First-principles data

Within DFT-PBEsol, GaInPAs in Ima2 is found to have a volume of 24 Å³ per atom.
Cu2HgGeSeS2Te in #8 was studied in DFT-PBEsol (remark: without LO-TO splitting), where its highest zone-center phonon equals 318 cm⁻¹.
Ca3Nb2O8 in #166 was studied in MACE-MPA-0 (machine-learned potential), where its lowest optical phonon at the zone centre (negative if imaginary) equals -54.10 cm⁻¹.
Ag3AsSe3 in R3c (-1.5% biaxial strain in the (0001) plane) was studied in DFT-r2SCAN, where its theoretical smallest direct gap equals 1.327 eV.
Pt3Ge in #140 was studied in DFT-PBEsol, where its volume equals 15 Å³ per atom.
Ti9O17 in P-1 (+2% biaxial strain in the (010) plane, other dimensions held) was studied in DFT-HSE06, where its theoretical band gap equals 0.0 eV.
Within HSE06+D3, CO2 in #205 (uniaxially strained by +3% along [110], zero transverse strain) is found to have a theoretical smallest direct gap of 8.520 eV.
MnWS2Se2 in #164 was studied in rev-vdW-DF2, where its magnetic moment equals 0.5 μB per atom.
ScZrTaO6 in #163 was studied in HLE17, where its hole mass (harmonic mean over directions) equals 1.338 m_e.
Within rSCAN, Cs2WBr4I2 in I4/mmm (remark: doubtful: a missing or small moment may come from starting with too little spin, or none) is found to have a density of states within about 0.2 eV of the Fermi level of 1.326 states/eV per atom.
KIn2GaI4 in #10 was studied in DFT-r2SCAN, where its bulk modulus equals 15 GPa.
Ga5Al3Se5S3 in #156 (uniaxial strain ε = -0.75% along [1-100]) was studied in rev-vdW-DF2, where its volume equals 24 Å³ per atom.